Relaxed structures from a DFT study of P on N's site at the threading screw (c-type) dislocation in AlN (P63mc)

They can include metastable forms and reference structures, such as a clean host or a free molecule. Learned potentials proposed many of the starting structures, and made any amorphous part.

The defect in the dipole's cell (Al336N335P, charge +2), relaxed in r2SCAN:
672
Lattice="17.0646 -18.8737 2.4891 20.2065 18.8737 -2.4891 0 0 9.9566" pbc="T T T"
N 26.648 11.692 -1.419
N 17.381 11.675 -1.302
N 20.467 11.691 -1.19
N 23.559 11.699 -1.232
N 15.829 14.351 -1.25
N 18.917 14.399 -1.056
Al 14.236 9.868 -1.003
N 22.014 14.404 -1.027
Al 26.671 9.894 -0.88
Al 15.803 7.211 -0.823
Al 25.107 7.208 -0.767
Al 17.358 9.874 -0.752
Al 15.804 12.534 -0.785
N 20.451 17.103 -0.755
Al 18.901 7.184 -0.654
Al 23.563 9.895 -0.694
Al 25.125 12.586 -0.671
Al 17.345 4.498 -0.571
Al 23.555 4.505 -0.562
Al 22.005 7.193 -0.637
Al 20.459 9.883 -0.649
Al 18.913 12.572 -0.593
Al 22.018 12.583 -0.559
Al 20.448 4.496 -0.493
Al 17.357 15.251 -0.443
Al 20.469 15.27 -0.352
N 34.334 1.791 -0.196
N 4.907 4.507 -0.098
Al 1.798 0.884 0.118
Al 4.897 0.886 0.103
N 7.976 4.618 0.1
Al 14.114 -0.923 0.184
Al 26.496 -0.865 0.169
Al 35.953 0.874 0.186
N 9.334 2.079 0.176
N 32.827 4.509 0.246
N 27.934 -2.084 0.342
Al 7.941 0.93 0.254
N 31.152 1.829 0.26
Al 32.802 0.874 0.391
N 9.596 7.212 0.406
Al 15.767 -3.58 0.479
Al 25.063 -3.596 0.501
Al 6.451 3.597 0.488
N 11.069 -4.497 0.596
Al 29.626 -1.242 0.631
N 11.158 4.506 0.587
N 11.157 9.905 0.557
N 29.802 -4.554 0.726
Al 11.064 1.504 0.67
N 29.717 4.539 0.672
Al 12.667 -3.523 0.817
Al 7.975 6.349 0.811
N 12.708 7.207 0.764
Al 26.588 -6.373 0.908
Al 28.105 -3.851 0.919
Al 9.446 3.774 0.884
N 28.185 7.212 0.866
N 14.259 9.902 0.897
N 12.875 1.962 1.028
Al 31.312 3.614 0.968
N 26.634 9.889 1.019
N 7.984 -4.477 1.057
N 28.112 1.904 1.098
N 26.598 4.544 1.091
N 14.281 4.553 1.089
N 15.816 7.209 1.077
N 25.073 7.21 1.13
N 17.366 9.892 1.146
N 15.824 12.586 1.108
Al 11.135 -6.278 1.176
N 9.569 -1.726 1.225
Al 11.116 6.301 1.169
N 18.9 7.18 1.245
N 23.541 9.905 1.206
N 25.095 12.603 1.231
Al 9.575 -8.978 1.316
Al 29.748 -6.335 1.319
N 31.293 -1.882 1.287
N 17.344 4.471 1.328
N 23.522 4.499 1.337
Al 29.778 6.325 1.275
N 21.988 7.193 1.263
Al 12.673 8.993 1.329
N 20.452 9.894 1.251
N 18.917 12.597 1.305
N 22.004 12.603 1.34
N 4.908 -4.47 1.355
Al 29.666 1.017 1.438
N 20.437 4.475 1.408
N 17.381 15.297 1.45
Al 9.571 -3.608 1.51
N 6.433 -1.768 1.535
N 25.046 1.826 1.483
Al 28.19 3.706 1.522
Al 28.223 9.004 1.46
Al 14.234 11.682 1.499
N 20.465 15.301 1.545
Al 8.022 -6.29 1.55
N 15.769 1.746 1.562
N 18.877 1.767 1.641
N 21.977 1.779 1.632
Al 12.703 3.679 1.553
Al 14.236 6.339 1.574
Al 26.651 6.342 1.618
Al 15.792 8.997 1.631
Al 31.307 -3.664 1.718
N 3.353 -1.767 1.688
N 34.389 -1.767 1.705
Al 25.105 9.001 1.709
Al 26.659 11.663 1.665
Al 17.335 6.29 1.805
Al 23.545 6.311 1.835
Al 18.901 8.979 1.803
Al 22.004 8.992 1.829
Al 17.36 11.668 1.775
Al 23.564 11.688 1.848
Al 15.814 14.343 1.805
Al 6.477 -3.602 1.922
N 20.411 -0.924 1.942
N 23.482 -0.917 1.936
Al 15.77 3.602 1.901
Al 25.084 3.651 1.901
Al 20.443 6.292 1.895
Al 20.462 11.678 1.887
N 17.299 -0.932 1.968
N 26.41 -0.801 2.001
N 1.786 0.924 2.018
N 4.896 0.934 2.009
Al 18.92 14.362 2.021
Al 3.369 -3.598 2.093
N 14.094 -0.978 2.104
N 7.946 0.948 2.12
N 35.93 0.923 2.084
Al 26.57 1.021 2.126
Al 18.879 3.598 2.051
Al 21.986 3.609 2.051
Al 22.021 14.375 2.051
N 18.872 -3.614 2.237
N 21.986 -3.611 2.247
Al 7.887 -0.879 2.228
Al 10.672 -0.703 2.207
Al 14.136 0.943 2.174
Al 17.312 0.907 2.313
Al 20.422 0.911 2.33
Al 23.523 0.93 2.285
N 32.759 0.928 2.287
Al 20.483 17.064 2.319
N 18.855 -14.381 2.35
N 20.429 -6.297 2.425
N 15.754 -3.62 2.375
N 25.101 -3.586 2.401
Al 32.804 -0.964 2.381
Al 1.809 -0.91 2.405
Al 4.9 -0.907 2.35
Al 35.969 -0.917 2.431
N 10.981 1.015 2.44
N 6.468 3.625 2.394
N 15.729 -14.388 2.456
N 17.306 -11.695 2.525
N 20.419 -11.681 2.49
N 18.869 -8.994 2.517
N 21.979 -8.977 2.55
N 17.318 -6.303 2.481
N 23.547 -6.294 2.524
Al 27.868 -1.805 2.538
N 23.518 -11.645 2.608
N 15.763 -9.006 2.632
Al 18.858 -1.783 2.637
Al 21.947 -1.777 2.636
N 14.195 -11.682 2.706
N 25.099 -8.989 2.738
N 14.21 -6.339 2.684
N 12.639 -3.679 2.722
Al 15.737 -1.769 2.711
Al 24.974 -1.742 2.723
Al 3.35 1.782 2.694
N 9.55 3.704 2.744
N 8.021 6.332 2.711
N 26.648 -6.305 2.806
N 28.18 -3.634 2.778
Al 6.434 1.789 2.783
Al 17.312 -15.299 2.905
Al 20.417 -15.296 2.871
N 12.646 -8.988 2.887
Al 20.422 -4.48 2.889
Al 34.394 1.757 2.865
N 31.266 3.63 2.862
Al 18.871 -12.6 3.044
N 11.085 -11.668 3.005
Al 17.324 -4.482 2.951
Al 23.523 -4.476 2.971
Al 9.491 1.857 3.049
Al 4.902 4.485 2.977
Al 14.205 -15.3 3.09
Al 21.965 -12.588 3.086
Al 17.329 -9.902 3.147
Al 20.422 -9.889 3.107
Al 18.876 -7.187 3.061
Al 21.97 -7.177 3.087
N 11.088 -6.297 3.077
N 11.157 6.283 3.069
Al 15.769 -12.599 3.152
Al 23.508 -9.872 3.223
N 9.538 -8.981 3.215
Al 15.788 -7.206 3.188
N 29.78 -6.242 3.223
Al 14.242 -4.537 3.166
Al 7.973 4.525 3.231
N 29.74 6.309 3.177
N 12.71 8.978 3.229
Al 14.229 -9.889 3.33
Al 25.061 -7.196 3.276
Al 26.606 -4.496 3.256
Al 12.726 -1.957 3.308
Al 32.884 4.511 3.302
Al 12.673 -12.574 3.402
N 9.428 -3.716 3.38
N 29.618 1.009 3.383
Al 31.364 1.874 3.374
N 12.669 3.526 3.45
N 28.138 3.686 3.416
N 28.195 8.998 3.36
N 14.278 11.675 3.396
Al 26.631 -9.877 3.48
Al 12.682 -7.195 3.475
N 7.961 -6.321 3.451
N 14.25 6.274 3.468
N 26.623 6.327 3.518
Al 9.562 7.19 3.475
N 15.814 8.975 3.529
Al 11.127 -9.879 3.625
Al 28.187 -7.182 3.604
N 31.362 -3.537 3.629
N 25.088 8.998 3.609
Al 11.122 9.878 3.636
N 26.641 11.678 3.565
Al 11.104 -4.508 3.663
Al 11.073 4.497 3.684
N 17.351 6.266 3.704
N 23.536 6.289 3.736
N 18.914 8.971 3.702
N 22.003 8.986 3.73
N 17.383 11.669 3.67
N 23.558 11.701 3.748
N 15.856 14.362 3.692
Al 9.571 -7.197 3.835
Al 29.712 -4.447 3.808
N 6.434 -3.569 3.832
N 10.967 -1.364 3.799
N 15.787 3.561 3.792
N 25.069 3.608 3.808
Al 29.765 4.538 3.759
N 20.449 6.272 3.795
N 20.469 11.687 3.788
N 18.888 3.57 3.95
Al 12.662 7.184 3.853
Al 28.217 7.218 3.942
N 18.932 14.386 3.922
N 3.347 -3.568 3.992
N 26.553 0.968 3.995
N 21.986 3.576 3.951
Al 14.233 9.869 3.974
N 22.023 14.403 3.952
N 7.906 -0.86 4.075
N 14.126 0.864 4.088
Al 28.055 1.989 4.135
Al 14.197 4.482 4.143
Al 26.665 9.887 4.103
Al 7.974 -4.586 4.174
Al 9.291 -2.047 4.205
N 4.886 -0.872 4.249
N 17.311 0.874 4.206
N 20.43 0.879 4.229
N 23.53 0.886 4.19
Al 12.454 1.76 4.242
Al 26.625 4.576 4.184
Al 15.779 7.181 4.154
Al 25.095 7.22 4.213
Al 17.351 9.865 4.223
Al 15.815 12.541 4.179
N 20.488 17.101 4.221
N 28.292 -1.34 4.287
N 1.808 -0.876 4.303
N 32.944 -0.865 4.288
N 35.999 -0.873 4.324
Al 18.889 7.179 4.322
Al 21.995 7.197 4.343
Al 20.455 9.881 4.329
Al 23.558 9.899 4.285
Al 25.126 12.588 4.308
Al 4.912 -4.497 4.434
P 29.655 -0.421 4.41
Al 17.314 4.487 4.404
Al 23.534 4.519 4.421
Al 18.917 12.563 4.385
Al 22.019 12.583 4.42
N 18.897 -1.813 4.536
N 22.014 -1.806 4.539
Al 20.432 4.495 4.486
Al 17.383 15.239 4.532
Al 31.461 -1.869 4.591
N 15.808 -1.826 4.606
N 25.15 -1.784 4.619
N 3.369 1.81 4.595
Al 15.707 1.799 4.583
Al 25.064 1.859 4.606
Al 20.481 15.268 4.623
Al 6.44 -1.802 4.674
N 6.513 1.812 4.684
Al 18.862 1.804 4.711
Al 21.978 1.812 4.71
N 17.3 -15.269 4.805
N 20.417 -15.263 4.771
N 20.449 -4.498 4.79
Al 3.362 -1.806 4.774
Al 34.471 -1.825 4.758
N 34.397 1.815 4.768
N 18.869 -12.583 4.944
N 17.335 -4.51 4.85
N 23.582 -4.491 4.873
N 9.698 1.859 4.907
N 4.93 4.497 4.879
N 14.178 -15.279 4.985
N 21.98 -12.57 4.987
N 17.324 -9.904 5.047
N 20.433 -9.885 5.008
N 18.884 -7.198 4.962
N 21.998 -7.184 4.988
Al 17.348 -0.884 5.04
Al 20.441 -0.882 5.022
Al 23.548 -0.861 5.04
Al 26.681 -0.777 4.974
N 15.751 -12.587 5.052
N 23.54 -9.874 5.122
N 15.787 -7.234 5.087
N 14.269 -4.617 5.062
N 12.917 -2.076 5.141
Al 1.817 0.885 5.096
Al 4.934 0.884 5.092
N 8.053 4.516 5.121
Al 17.306 -17.096 5.217
N 14.205 -9.891 5.23
N 25.106 -7.2 5.172
N 26.708 -4.499 5.164
Al 14.309 -0.927 5.212
Al 8.128 0.925 5.184
Al 35.985 0.88 5.163
N 31.368 1.959 5.231
N 32.869 4.556 5.2
N 12.642 -12.568 5.297
Al 18.889 -3.58 5.316
Al 21.992 -3.577 5.32
Al 18.868 -14.397 5.427
N 26.668 -9.882 5.378
N 12.651 -7.206 5.377
Al 15.794 -3.596 5.441
Al 32.905 0.902 5.375
N 9.607 7.192 5.373
Al 15.765 -14.401 5.532
N 11.093 -9.886 5.525
N 28.238 -7.19 5.504
Al 20.43 -6.278 5.503
Al 25.095 -3.563 5.477
Al 6.474 3.58 5.482
N 11.155 9.875 5.534
Al 17.327 -11.701 5.602
Al 20.421 -11.69 5.568
Al 18.878 -8.989 5.594
Al 21.971 -8.977 5.63
Al 17.338 -6.289 5.556
Al 23.529 -6.278 5.607
N 11.091 -4.5 5.561
Al 11.19 -1.496 5.647
N 11.177 4.5 5.577
Al 23.507 -11.673 5.695
Al 15.793 -9.007 5.713
N 9.541 -7.195 5.735
N 29.815 -4.473 5.723
N 29.736 4.519 5.662
N 12.705 7.186 5.749
Al 14.23 -11.684 5.782
Al 25.072 -8.998 5.814
Al 14.27 -6.347 5.779
Al 9.578 3.528 5.805
Al 8.013 6.29 5.781
N 28.188 7.214 5.841
Al 26.619 -6.33 5.869
Al 12.803 -3.77 5.851
N 14.265 9.869 5.872
Al 12.681 -8.99 5.966
N 9.379 -1.954 6.017
Al 29.769 1.387 6.025
N 28.057 1.955 5.986
Al 31.397 3.704 5.972
N 14.269 4.482 6.025
N 15.812 7.18 6.049
N 26.645 9.907 6.002
Al 11.127 -11.669 6.088
Al 11.133 -6.296 6.142
N 7.971 -4.544 6.078
Al 28.163 -3.807 6.064
N 26.604 4.552 6.084
N 25.078 7.215 6.112
N 17.376 9.862 6.121
N 15.857 12.516 6.077
N 12.684 1.735 6.186
Al 11.112 6.278 6.16
N 18.907 7.17 6.223
N 21.997 7.184 6.243
N 20.459 9.888 6.23
N 23.546 9.908 6.185
N 25.108 12.613 6.207
Al 9.577 -8.982 6.293
Al 29.757 -6.322 6.287
N 4.909 -4.465 6.333
N 17.347 4.47 6.307
N 23.546 4.472 6.322
Al 29.779 6.325 6.252
Al 12.675 8.972 6.308
N 18.925 12.586 6.286
N 22.012 12.604 6.319
N 20.449 4.468 6.387
Al 28.229 9.009 6.439
N 17.389 15.275 6.436
Al 9.549 -3.672 6.537
N 31.474 -1.797 6.481
N 25.13 1.737 6.515
N 15.818 1.772 6.487
Al 12.68 3.613 6.48
Al 28.181 3.708 6.534
Al 14.231 6.29 6.528
Al 14.251 11.639 6.478
N 20.475 15.299 6.522
Al 8.017 -6.332 6.554
N 6.484 -1.74 6.569
N 18.9 1.766 6.613
N 22.01 1.761 6.613
Al 26.654 6.347 6.606
Al 15.795 8.971 6.605
Al 26.683 11.695 6.643
Al 31.37 -3.662 6.713
N 3.376 -1.763 6.674
N 34.501 -1.791 6.66
Al 25.113 9.01 6.689
Al 17.339 6.285 6.784
Al 23.558 6.298 6.813
Al 18.911 8.967 6.782
Al 22.013 8.988 6.808
Al 17.381 11.63 6.755
Al 23.576 11.693 6.825
Al 15.879 14.238 6.809
Al 6.484 -3.598 6.902
N 17.352 -0.933 6.945
N 20.461 -0.928 6.922
N 23.6 -0.941 6.934
Al 15.778 3.604 6.879
Al 25.115 3.608 6.888
Al 20.451 6.285 6.874
Al 20.473 11.673 6.866
N 26.89 -1.059 6.95
N 1.808 0.925 6.997
N 4.938 0.936 6.987
Al 18.889 3.596 7.026
Al 22 3.596 7.031
Al 18.936 14.355 7.001
Al 22.034 14.377 7.029
N 17.308 -17.065 7.118
Al 3.377 -3.596 7.075
N 14.307 -0.941 7.075
Al 26.722 0.89 7.099
N 35.957 0.921 7.068
N 8.15 0.983 7.105
N 18.891 -3.615 7.216
N 22.007 -3.619 7.219
Al 8.119 -0.941 7.174
Al 11.565 0.727 7.169
Al 14.359 0.886 7.183
N 18.87 -14.38 7.329
N 15.778 -3.623 7.346
Al 4.941 -0.904 7.333
Al 30.305 -0.661 7.321
Al 17.352 0.908 7.287
Al 20.447 0.907 7.309
Al 23.561 0.906 7.279
N 32.846 0.911 7.261
Al 20.489 17.06 7.303
N 15.751 -14.376 7.433
N 20.437 -6.301 7.403
N 25.131 -3.643 7.37
N 11.279 -0.991 7.405
Al 1.835 -0.908 7.387
Al 33.042 -0.935 7.389
Al 36.029 -0.92 7.415
N 6.488 3.621 7.378
N 17.315 -11.691 7.503
N 20.429 -11.687 7.469
N 18.875 -8.995 7.495
N 21.986 -8.99 7.529
N 17.327 -6.306 7.457
N 23.551 -6.305 7.506
N 23.54 -11.68 7.591
N 15.769 -9 7.613
Al 18.895 -1.785 7.619
Al 22.003 -1.788 7.611
N 14.208 -11.666 7.681
N 25.099 -9.012 7.71
N 14.226 -6.326 7.678
N 12.699 -3.694 7.709
Al 15.814 -1.787 7.732
Al 25.152 -1.792 7.653
Al 3.374 1.783 7.668
Al 6.504 1.771 7.718
N 9.605 3.685 7.71
N 8.033 6.338 7.673
Al 20.432 -15.296 7.849
N 26.651 -6.358 7.756
N 29.797 1.034 7.822
Al 17.326 -15.295 7.883
N 12.648 -8.982 7.865
Al 17.339 -4.487 7.926
Al 20.435 -4.483 7.868
N 28.204 -3.754 7.891
Al 34.422 1.774 7.856
N 31.319 3.652 7.863
Al 18.878 -12.599 8.023
N 11.09 -11.664 7.988
Al 18.882 -7.19 8.04
N 11.092 -6.273 8.043
Al 23.53 -4.485 7.954
Al 12.759 -1.848 8.009
Al 4.913 4.477 7.958
Al 14.23 -15.282 8.056
Al 15.778 -12.591 8.13
Al 21.975 -12.6 8.067
Al 17.333 -9.899 8.127
Al 20.426 -9.894 8.086
Al 21.973 -7.187 8.067
N 11.16 6.301 8.061
N 29.738 6.298 8.148
Al 23.516 -9.898 8.2
N 9.542 -8.966 8.194
Al 15.798 -7.203 8.175
N 29.79 -6.33 8.181
Al 14.272 -4.521 8.194
Al 8 4.536 8.16
N 12.712 8.984 8.207
Al 14.234 -9.879 8.31
Al 25.059 -7.226 8.25
Al 26.563 -4.59 8.27
Al 31.342 1.863 8.31
Al 9.516 1.961 8.297
Al 32.908 4.52 8.308
N 28.197 8.993 8.337
Al 12.693 -12.549 8.382
Al 12.685 -7.186 8.448
N 8.001 -6.264 8.448
N 9.582 -3.515 8.434
Al 28.17 -2.008 8.376
N 28.183 3.575 8.426
N 12.821 3.724 8.351
N 14.29 6.328 8.429
N 14.274 11.664 8.38
Al 26.629 -9.902 8.457
N 26.641 6.296 8.501
Al 9.563 7.191 8.46
N 15.825 8.99 8.506
Al 11.128 -9.871 8.606
Al 28.185 -7.221 8.587
N 31.465 -3.789 8.559
Al 11.144 4.508 8.643
N 25.097 8.993 8.586
Al 11.12 9.87 8.614
Al 11.177 -4.49 8.659
Al 29.782 4.526 8.737
N 17.364 6.275 8.686
N 23.549 6.277 8.711
N 18.919 8.974 8.682
N 22.008 8.984 8.707
Al 9.589 -7.179 8.826
Al 29.808 -4.584 8.811
N 6.464 -3.555 8.792
N 29.897 -1.512 8.793
N 11.278 1.378 8.771
N 15.818 3.574 8.788
N 25.097 3.569 8.78
N 20.458 6.271 8.774
Al 12.679 7.197 8.819
N 18.907 3.57 8.926
N 22 3.57 8.928
Al 28.222 7.211 8.924
N 3.365 -3.567 8.973
N 26.682 0.808 9.001
N 14.34 0.867 9.032
Al 8.056 -4.477 9.131
N 8.127 -0.859 9.089
Al 28.288 1.814 9.132
Al 14.279 4.588 9.142
Al 9.801 -1.756 9.242
N 4.939 -0.871 9.225
N 17.364 0.874 9.186
N 20.451 0.876 9.207
N 23.554 0.87 9.17
Al 12.957 2.052 9.172
Al 26.66 4.525 9.159
N 1.819 -0.879 9.285
N 32.933 -0.921 9.252
N 35.992 -0.886 9.313
Al 4.942 -4.486 9.41
Al 31.555 -2.123 9.38
N 18.864 -1.813 9.518
N 21.973 -1.82 9.505
N 25.065 -1.842 9.545
Al 25.124 1.821 9.549
Al 6.547 -1.795 9.588
N 15.727 -1.811 9.633
N 3.342 1.811 9.568
N 6.437 1.828 9.614
Al 15.812 1.805 9.622
N 20.429 -15.263 9.748
Al 3.393 -1.804 9.744
Al 18.896 1.806 9.697
Al 21.999 1.809 9.689
N 17.31 -15.267 9.783
N 17.307 -4.503 9.829
N 20.429 -4.501 9.769
Al 34.468 -1.841 9.769
N 18.87 -12.581 9.923
N 18.872 -7.195 9.941
N 23.545 -4.509 9.855
N 12.542 -1.855 9.867
N 14.193 -15.271 9.959
N 15.754 -12.582 10.031
N 21.983 -12.578 9.967
N 17.317 -9.894 10.027
N 20.427 -9.887 9.987
N 21.984 -7.192 9.966
Al 17.307 -0.882 10.03
Al 20.417 -0.886 9.998
Al 23.503 -0.885 9.99
N 23.532 -9.885 10.097
N 15.762 -7.203 10.072
N 25.082 -7.238 10.148
N 26.592 -4.637 10.14
N 14.188 -4.516 10.085
Al 17.324 -17.092 10.196
N 14.202 -9.883 10.21
N 12.652 -12.564 10.281
N 12.636 -7.196 10.346
Al 18.869 -3.58 10.294
Al 21.97 -3.582 10.301
Al 18.876 -14.396 10.406
N 26.663 -9.889 10.359
Al 15.774 -14.395 10.51
Al 20.422 -11.692 10.546
N 11.091 -9.884 10.503
N 28.222 -7.21 10.491
Al 17.326 -6.281 10.538
Al 20.421 -6.28 10.481
Al 17.327 -11.695 10.581
Al 18.874 -8.987 10.573
Al 21.967 -8.982 10.606
Al 23.518 -6.292 10.579
Al 23.511 -11.679 10.665
Al 15.782 -8.989 10.692
N 9.544 -7.187 10.722
Al 14.228 -6.292 10.75
Al 14.234 -11.676 10.764
Al 25.062 -9.014 10.793
Al 12.678 -8.98 10.943
Al 11.126 -11.67 11.063
N 17.284 -17.07 12.098
